First-principles data

Compound  Space group  Theory  Result
ScAg3Au12  P4/mmm  r2SCAN  electron occupation of the 3d subshell per scandium atom 1.9; centroid of the occupied Sc 3d PDOS (EF = 0) -3.31 eV; electron occupation of the 4d subshell per silver atom 9.9; centroid of the occupied Ag 4d PDOS (EF = 0) -4.56 eV; electron occupation of the 5d subshell per gold atom 9.7; centroid of the occupied Au 5d PDOS (EF = 0) -4.50 eV
Sr2Ga3Ge  Pmm2  r2SCAN  electron occupation of the 4p subshell per germanium atom 3.3; centroid of the occupied Ge 4p PDOS (EF = 0) -2.78 eV
Sc2Co2In  Immm  r2SCAN  electron occupation of the 3d subshell per scandium atom 1.9; centroid of the occupied Sc 3d PDOS (EF = 0) -1.76 eV; electron occupation of the 3d subshell per cobalt atom 7.9; centroid of the occupied Co 3d PDOS (EF = 0) -1.77 eV; electron occupation of the 5s subshell per indium atom 1.3; centroid of the occupied In 5s PDOS (EF = 0) -6.36 eV
NiAu3As8  R-3  r2SCAN  electron occupation of the 4p subshell per arsenic atom 3.4; centroid of the occupied As 4p PDOS (EF = 0) -3.84 eV
Np2Cl8F  P-1  r2SCAN+rVV10  electron occupation of the 6d subshell per neptunium atom 1.6; occupied Np 6d band centre relative to the VBM -3.32 eV; electron occupation of the 5f subshell per neptunium atom 3.8; occupied Np 5f band centre relative to the VBM -1.26 eV; electron occupation of the 3p subshell per chlorine atom 5.2; occupied Cl 3p band centre relative to the VBM -2.34 eV
Li4SrIn8  I4/mmm  r2SCAN  electron occupation of the 5s subshell per indium atom 1.2; centroid of the occupied In 5s PDOS (EF = 0) -5.31 eV; electron occupation of the 5p subshell per indium atom 2.2; centroid of the occupied In 5p PDOS (EF = 0) -2.79 eV
VNiGa  I4mm  r2SCAN  electron occupation of the 3d subshell per vanadium atom 4.0; centroid of the occupied V 3d PDOS (EF = 0) -1.77 eV; electron occupation of the 3d subshell per nickel atom 8.9; centroid of the occupied Ni 3d PDOS (EF = 0) -2.26 eV; electron occupation of the 4s subshell per gallium atom 1.1; centroid of the occupied Ga 4s PDOS (EF = 0) -7.55 eV
ordered LaSn2.5Ge0.5  I4mm  r2SCAN  electron occupation of the 5d subshell per lanthanum atom 2.3; centroid of the occupied La 5d PDOS (EF = 0) -2.93 eV; electron occupation of the 4f subshell per lanthanum atom 0.2; centroid of the occupied La 4f PDOS (EF = 0) -1.24 eV; electron occupation of the 5s subshell per tin atom 1.5; centroid of the occupied Sn 5s PDOS (EF = 0) -7.02 eV
Ti6FeSb2  P-62m  r2SCAN  electron occupation of the 5p subshell per antimony atom 3.8; centroid of the occupied Sb 5p PDOS (EF = 0) -3.87 eV
La5Al2Bi  I4/mcm  r2SCAN  electron occupation of the 5d subshell per lanthanum atom 2.2; centroid of the occupied La 5d PDOS (EF = 0) -1.32 eV; electron occupation of the 4f subshell per lanthanum atom 0.1; centroid of the occupied La 4f PDOS (EF = 0) -0.99 eV; electron occupation of the 3p subshell per aluminum atom 2.1; centroid of the occupied Al 3p PDOS (EF = 0) -1.20 eV
K4P2O6·4H2O  Cc  r2SCAN  electron occupation of the 3p subshell per potassium atom 6.0; occupied K 3p band centre relative to the VBM -11.97 eV; electron occupation of the 1s subshell per hydrogen atom 0.4; occupied H 1s band centre relative to the VBM -7.27 eV; electron occupation of the 3p subshell per phosphorus atom 1.5; occupied P 3p band centre relative to the VBM -4.89 eV
C14 zirconium dialuminide  -  r2SCAN  electron occupation of the 4d subshell per zirconium atom 3.2; centroid of the occupied Zr 4d PDOS (EF = 0) -1.70 eV; electron occupation of the 3p subshell per aluminum atom 2.3; centroid of the occupied Al 3p PDOS (EF = 0) -3.68 eV
NiZrSnSe3  Cmcm  r2SCAN+rVV10  electron occupation of the 4p subshell per selenium atom 4.5; centroid of the occupied Se 4p PDOS (EF = 0) -3.96 eV
TlCu2SnF8  P-1  r2SCAN+U  electron occupation of the 6s subshell per thallium atom 1.9; centroid of the occupied Tl 6s PDOS (EF = 0) -4.35 eV; electron occupation of the 6p subshell per thallium atom 0.4; centroid of the occupied Tl 6p PDOS (EF = 0) -5.28 eV; electron occupation of the 3d subshell per copper atom 9.5; centroid of the occupied Cu 3d PDOS (EF = 0) -3.13 eV
Pd6Al2P  P-62m  r2SCAN  electron occupation of the 4d subshell per palladium atom 9.3; centroid of the occupied Pd 4d PDOS (EF = 0) -3.21 eV; electron occupation of the 3p subshell per aluminum atom 2.1; centroid of the occupied Al 3p PDOS (EF = 0) -3.58 eV; electron occupation of the 3p subshell per phosphorus atom 3.5; centroid of the occupied P 3p PDOS (EF = 0) -5.28 eV
Li6Yb(BO3)3  P21/c  r2SCAN  electron occupation of the 2p subshell per oxygen atom 5.1; occupied O 2p band centre relative to the VBM -2.74 eV
La8AuZn2  C2/m  r2SCAN  electron occupation of the 3d subshell per zinc atom 9.9; centroid of the occupied Zn 3d PDOS (EF = 0) -7.06 eV
ZrRhPdAl  I-4m2  r2SCAN  electron occupation of the 4d subshell per zirconium atom 3.0; centroid of the occupied Zr 4d PDOS (EF = 0) -3.12 eV; electron occupation of the 4d subshell per rhodium atom 8.3; centroid of the occupied Rh 4d PDOS (EF = 0) -3.01 eV; electron occupation of the 4d subshell per palladium atom 9.2; centroid of the occupied Pd 4d PDOS (EF = 0) -4.16 eV
Ba3P4O13 (barium tetraphosphate)  P-1  r2SCAN  electron occupation of the 5p subshell per barium atom 5.9; occupied Ba 5p band centre relative to the VBM -9.96 eV; electron occupation of the 3p subshell per phosphorus atom 1.1; occupied P 3p band centre relative to the VBM -5.26 eV; electron occupation of the 2p subshell per oxygen atom 5.1; occupied O 2p band centre relative to the VBM -2.61 eV
U2SnN2  I4/mmm  r2SCAN  electron occupation of the 6d subshell per uranium atom 2.0; centroid of the occupied U 6d PDOS (EF = 0) -4.00 eV; electron occupation of the 5f subshell per uranium atom 2.8; centroid of the occupied U 5f PDOS (EF = 0) -1.38 eV; electron occupation of the 5s subshell per tin atom 1.4; centroid of the occupied Sn 5s PDOS (EF = 0) -7.06 eV
NpPtGa5  P4/mmm  r2SCAN  electron occupation of the 6d subshell per neptunium atom 3.0; centroid of the occupied Np 6d PDOS (EF = 0) -3.53 eV; electron occupation of the 5f subshell per neptunium atom 4.1; centroid of the occupied Np 5f PDOS (EF = 0) -1.10 eV; electron occupation of the 5d subshell per platinum atom 8.8; centroid of the occupied Pt 5d PDOS (EF = 0) -4.56 eV
BaLaCrO4  I4mm  r2SCAN+U  electron occupation of the 5p subshell per barium atom 5.8; occupied Ba 5p band centre relative to the VBM -10.93 eV; electron occupation of the 5d subshell per lanthanum atom 1.2; occupied La 5d band centre relative to the VBM -2.97 eV; electron occupation of the 4f subshell per lanthanum atom 0.2; occupied La 4f band centre relative to the VBM -2.20 eV
B2 VTc  -  r2SCAN  electron occupation of the 3d subshell per vanadium atom 3.8; centroid of the occupied V 3d PDOS (EF = 0) -2.53 eV; electron occupation of the 4d subshell per technetium atom 6.2; centroid of the occupied Tc 4d PDOS (EF = 0) -2.94 eV
BaC8  Fddd  r2SCAN  electron occupation of the 5p subshell per barium atom 5.9; centroid of the occupied Ba 5p PDOS (EF = 0) -14.80 eV; electron occupation of the 2p subshell per carbon atom 3.0; centroid of the occupied C 2p PDOS (EF = 0) -7.82 eV